First-principles data

DFT-PBEsol gives B11 TiAg (P4/nmm) a density of states within about 0.2 eV of the Fermi energy of 0.464 states/eV per atom and a Fermi-surface average of vF of 3.969 10⁵ m/s. DFT-PBEsol predicts that MgP₂ (I4₁22) has an elastic stiffness c13 of 35.98 GPa, an elastic stiffness c33 of 102.0 GPa, an elastic stiffness c44 of 28.85 GPa and a Poisson's ratio (Voigt–Reuss–Hill average) of 0.312. DFT-PBEsol predicts that InGaBP₃ (P6₃mc) (biaxially strained by -1% in the (0001) plane) has a min. optical phonon freq. at Γ (imag. as negative) of 38.45 1/cm. DFT-r2SCAN gives Ag₂AlGaS₄ (I4̄) a volume of 21.4 A^3/atom.